Q: What does HSE06+rVV10 on r²SCAN+rVV10 geometries give for one Bi atom on free-standing monolayer 1H-MoSe2 with two neighbouring empty Se columns (remark: not checked against measurements; leaving the opening costs more)?
A: The barrier to pass through the sheet from where it lands is 1.32 eV.

Q: What does PW6B95-D3(BJ) on a saddle from the learned potential OrbMol-v2 give for the abstraction reaction Nb(CH3)3Cl2 + SiH3 → Nb(CH3)3Cl + SiH3Cl in the gas phase (remark: not checked against measurements; DFT didn't confirm this saddle)?
A: The transition-state electronic energy relative to the separated reactants (doublet path) is -66.3 kJ/mol.

Task: estimate the r²SCAN result for the F_O defect in a-In-Ga-Zn-O with a cation ratio of In:Ga:Zn = 1:4:1 (in place of O that was bonded to Zn at 1.96 and 1.98 Å, Ga at 2.02 Å and In at 2.17 Å, Fermi energy at the conduction band edge, with respect to ½F2 and ½O2) (remark: a learned potential made the glass; not checked against measurements; one site in one model).
Answer: formation energy (charge +1) -0.82 eV and formation energy (charge -1) 0.29 eV

Task: estimate the r²SCAN result for a Ga atom (with a share of the trapped electrons; neighbours O at 1.83, 1.90 and 1.95 Å; nearest metal Zn at 2.44 Å; 2.75 Å from the defect) at an O vacancy holding one H (charge -1; as H on metal; the missing O was bonded to 2 Ga and 1 Zn; nearest metals Ga at 1.8 Å, Zn at 1.9 Å, Ga at 2.7 Å, Ga at 3.1 Å and Ga at 3.4 Å) in amorphous phase of In-Ga-Zn-O with 1:1:4 cation stoichiometry (remark: not checked against measurements; a learned potential made the glass; it may ionize in a larger cell; metals trap two of the electrons, and in HSE06 such forms are almost never as stable as charge +1; without the cell's charged background, about 0.2 eV higher per unit of positive charge; with the core hole its sign may differ).
Answer: initial-state Ga 1s binding-energy shift (relative to its element's mean in the defect-free film) -0.28 eV and initial-state Ga 1s binding-energy shift (relative to the same atom without the defect) -0.12 eV

Task: estimate the r²SCAN result for an O atom (bonded to 4 Zn; 3.00 Å from the defect) at interstitial H (charge -1; as a hydroxyl; nearest metals Zn at 2.4 Å, Zn at 2.4 Å, Zn at 2.5 Å, In at 2.8 Å and In at 2.9 Å) in amorphous In-Ga-Zn oxide (In:Ga:Zn = 3:1:2) (remark: such values missed their lab check; a learned potential made the glass; metals trap two of the electrons, and in HSE06 such forms are almost never as stable as charge +1).
Answer: quadrupole coupling C_Q of ¹⁷O -1.37 MHz and field-gradient asymmetry η 0.58

Q: What does PBE0-D3(BJ) give for the gas-phase reaction SbH2(OMe) → SbH3 + HCHO?
A: The magnitude of the transition state's imaginary frequency is 881 cm-1, the C-H distance in the transition state (breaking bond) is 1.350 Å, the Sb-O distance in the transition state (breaking bond) is 2.331 Å and the Sb-H distance in the transition state (forming bond) is 1.895 Å.

Task: estimate the rev-vdW-DF2 result for the reaction Ru(CH2CHCH2)2(cod)* → Ru(CH2CHCH2)(CH2CCH2)(cod)* + H* on Ru(0001) (cod: 1,5-cyclooctadiene) (remark: it probably has a faster way to split).
Answer: C-H distance in the transition state (breaking bond) 1.38 Å, magnitude of the transition state's imaginary frequency (rigid slab) 453 cm-1, net Bader charge on the adsorbate in the transition state -0.37 e and zero-point correction to the forward barrier -0.29 eV

Task: estimate the transition-state theory on rev-vdW-DF2//r²SCAN+rVV10 result for the reaction Mg(C5H5)2(g) + NH2* → NH(MgC5H5)* + C5H6(g) (exchange with a surface group; the two bonds swap partners) at a surface Ga atom on otherwise uncovered (10-10) surface of In0.25Ga0.75N (neighbouring N atom carrying H, lateral cell area 1.39 nm²) (remark: not checked against measurements; a higher saddle may lie on the way; a lower path may exist; crowded by its periodic images; one random arrangement of the alloy; the products lie above the transition state; the saddle covers only a later part of the step).
Answer: log10 of the rate constant of crossing the barrier in s⁻¹ (from the start of the path, 700 °C) 5.4, log10 of the rate constant of crossing the barrier in s⁻¹ (from the start of the path, 900 °C) 6.7 and log10 of the rate constant of crossing the barrier in s⁻¹ (from the start of the path, 1100 °C) 7.7

Task: estimate the r²SCAN+rVV10 result for Y-doped polar orthorhombic ZrO2 (Pca2₁) with Y on 6.25% of cation sites and charge-compensating vacancies on 1.56% of O sites (zero stress, single Zr30Y2O63 SQS, lowest-energy unconstrained switching path found, 32 f.u. reversed).
Answer: volume per cation site (at the transition state) 34.22 Å³ and calculated band gap (at the transition state) 4.1 eV

Task: estimate the r²SCAN result for a substitutional nitrogen impurity (N_O) in an amorphous oxide of Ga and Zn in the atomic ratio 1:5 (O site originally coordinated by Ga (1.82 Å) and three Zn (1.96, 2.02 and 2.38 Å)) (remark: a learned potential made the glass; not checked against measurements, and a related check on crystals missed; the RPA puts such levels lower in energy; one site in one model).
Answer: transition level below conduction band (+1/-1) 0.92 eV

Q: What does scalar-relativistic r²SCAN give for the V + Cd system (two neutral atoms in free space) (lowest-lying state found, unrestricted orbitals)?
A: The net number of unpaired spins (0.3 Å apart) is 1, the net number of unpaired spins (0.35 Å apart) is 3, the net number of unpaired spins (0.4 Å apart) is 3, the net number of unpaired spins (0.45 Å apart) is 3, the net number of unpaired spins (0.5 Å apart) is 3 and the net number of unpaired spins (0.6 Å apart) is 1.

Task: estimate the r²SCAN+rVV10 result for the reaction Al-O + H2S → Al-SH + H-O of one molecule with one Al-O bond in amorphous Al2O3 (at one 1.82 Å bond picked as typical, with the attacked Al bonded to 5 O, and the leaving O to 3 Al at angles of 118° and 132° to the bond) (remark: not checked against measurements; a learned potential made the glass; other bonds change too; the search is unsure in glasses with a metal; includes a lasting rearrangement of the glass).
Answer: energy of the molecule beside the bond before it reacts (relative to the free gas and the empty glass) 4.24 eV